the reaction C2H5* + O* → CH3CH* + OH* on Ni(111); harmonic transition-state theory on rev-vdW-DF2 (remark: this method missed its lab check on barriers); log10 of the forward rate constant in s⁻¹ at 200 °C, per site at unit coverages: 1.8; log10 of the forward rate constant in s⁻¹ at 300 °C, per site at unit coverages: 3.8; log10 of the forward rate constant in s⁻¹ at 400 °C, per site at unit coverages: 5.2; log10 of the reverse rate constant in s⁻¹ at 300 °C, per site at unit coverages: 3.0
reaction NbH(Cp)* → NbH* + (Cp)* on Si-terminated NbSi2(10-12); harmonic transition-state theory on optB88-vdW//rev-vdW-DF2 (remark: the same calculation in rev-vdW-DF2 missed its lab check on barriers; no saddle, and the path may rise further); log10 of the forward rate coefficient in s⁻¹ at 200 °C: -14.2; log10 of the forward rate coefficient in s⁻¹ at 300 °C: -9.6; log10 of the forward rate coefficient in s⁻¹ at 400 °C: -6.3
dissociation step *CCCCC → *CCCC + *C on the Al-terminated (110) facet of Al$_{3}$Ti; harmonic transition-state theory on optB88-vdW//rev-vdW-DF2 (remark: the same calculation in rev-vdW-DF2 missed its lab check on barriers); log10 of the forward rate coefficient in s⁻¹ at 200 °C: 2.7; log10 of the forward rate coefficient in s⁻¹ at 300 °C: 4.5; log10 of the forward rate coefficient in s⁻¹ at 400 °C: 5.8; log10 of the reverse rate constant in s⁻¹ at 300 °C, per site at unit coverages: 9.6
the reaction SiH3SiH2* → SiH3* + SiH2* on Mo(321); harmonic transition-state theory on rev-vdW-DF2 (remark: this method missed its lab check on barriers; an adsorbate has partly split; the barrier may be far too high, as the path may not begin at the reactant's lowest pose); log10 of the forward rate coefficient in s⁻¹ at 200 °C: 5.4; log10 of the forward rate coefficient in s⁻¹ at 300 °C: 6.7; log10 of the forward rate coefficient in s⁻¹ at 400 °C: 7.6
transfer of one H atom from adsorbed Cp to the W(110) surface to leave adsorbed cyclo[CCHCHCHCH]; harmonic transition-state theory on rev-vdW-DF2 (remark: this method missed its lab check on barriers); log10 of the forward rate coefficient in s⁻¹ at 200 °C: 5.3; log10 of the forward rate coefficient in s⁻¹ at 300 °C: 6.8; log10 of the forward rate coefficient in s⁻¹ at 400 °C: 7.8; log10 of the reverse rate constant in s⁻¹ at 300 °C, per site at unit coverages: 3.5
reaction Ir(EtCp)(cod)* → Ir(cod)* + (EtCp)* on Al/Ir-terminated IrAl(110), cod: 1,5-cyclooctadiene; harmonic transition-state theory on optB88-vdW//rev-vdW-DF2 (remark: the same calculation in rev-vdW-DF2 missed its lab check on barriers; the saddle is mainly another motion than the bond's breaking); log10 of the forward rate coefficient in s⁻¹ at 200 °C: -0.8; log10 of the forward rate coefficient in s⁻¹ at 300 °C: 1.6; log10 of the forward rate coefficient in s⁻¹ at 400 °C: 3.2; log10 of the reverse rate constant in s⁻¹ at 300 °C, per site at unit coverages: -15.2; log10 of the reactive sticking coefficient at 300 °C: -6.6
the reaction CH3CHNHCH3* → CH3CNHCH3* + H* on Ru(0001); harmonic transition-state theory on RPBE//rev-vdW-DF2; log10 of the forward rate coefficient in s⁻¹ at 200 °C: 10.2; log10 of the forward rate coefficient in s⁻¹ at 300 °C: 10.7; log10 of the forward rate coefficient in s⁻¹ at 400 °C: 11.0; log10 of the reverse rate constant in s⁻¹ at 300 °C, per site at unit coverages: 7.9
reaction CuO(iPr-amd)* → Cu(iPr-amd)* + O* on Cu(111), iPr-amd: N,N'-diisopropylacetamidinate; harmonic transition-state theory on RPBE//rev-vdW-DF2 (remark: the saddle has no imaginary mode on a rigid slab); log10 of the forward rate coefficient in s⁻¹ at 200 °C: 4.0; log10 of the forward rate coefficient in s⁻¹ at 300 °C: 5.5; log10 of the forward rate coefficient in s⁻¹ at 400 °C: 6.6; log10 of the reverse rate constant in s⁻¹ at 300 °C, per site at unit coverages: 7.7
reaction SiH4* + Cl* → SiH3* + HCl* on Si-terminated C54-TiSi2(111) precovered with 7.3 Cl per nm², 1.36 nm² cell; harmonic transition-state theory on rev-vdW-DF2 (remark: this method missed its lab check on clean surfaces' barriers; the surface itself rearranges; the layer rearranges into a lower form than its reference; an adsorbed state may be short-lived; the layer has a lower arrangement that the search missed; the layer rearranges into a higher form than its reference, and a lower one may exist; may include a further rebuilding of the surface; a lower path may have been missed); log10 of the forward rate constant in s⁻¹ at 200 °C, per site at unit coverages: -4.6; log10 of the forward rate constant in s⁻¹ at 300 °C, per site at unit coverages: -2.0; log10 of the forward rate constant in s⁻¹ at 400 °C, per site at unit coverages: -0.1; log10 of the reverse rate constant in s⁻¹ at 300 °C, per site at unit coverages: 2.9
reaction CH$_{3}$C(O)NCH$_{2}$* + O* → CH$_{3}$C(O)NCH* + OH* on the Ir(111) surface; harmonic transition-state theory on optB88-vdW//rev-vdW-DF2 (remark: the same calculation in rev-vdW-DF2 missed its lab check on barriers); log10 of the forward rate constant in s⁻¹ at 200 °C, per site at unit coverages: -0.6; log10 of the forward rate constant in s⁻¹ at 300 °C, per site at unit coverages: 1.9; log10 of the forward rate constant in s⁻¹ at 400 °C, per site at unit coverages: 3.6; log10 of the reverse rate constant in s⁻¹ at 300 °C, per site at unit coverages: 5.8
the reaction Si2H6* + F* → SiH3SiH2* + HF* on Si-terminated MnP-type RhSi(011) (axes b < a < c); harmonic transition-state theory on optB88-vdW//rev-vdW-DF2 (remark: the same calculation in rev-vdW-DF2 missed its lab check on barriers; the barrier may be far too high, as the path may not begin at the reactant's lowest pose; probably too high; only an estimate, as no saddle converged); log10 of the forward rate constant in s⁻¹ at 200 °C, per site at unit coverages: 3.2; log10 of the forward rate constant in s⁻¹ at 300 °C, per site at unit coverages: 5.4; log10 of the forward rate constant in s⁻¹ at 400 °C, per site at unit coverages: 7.0
CH$_{2}$CHCCHCHCHC(ads) → CHCHCCHCHCHC(ads) + H(ads) on the Rh(111) surface; harmonic transition-state theory on rev-vdW-DF2 (remark: this method missed its lab check on barriers); log10 of the forward rate coefficient in s⁻¹ at 200 °C: 9.5; log10 of the forward rate coefficient in s⁻¹ at 300 °C: 10.1; log10 of the forward rate coefficient in s⁻¹ at 400 °C: 10.5; log10 of the reverse rate constant in s⁻¹ at 300 °C, per site at unit coverages: 8.1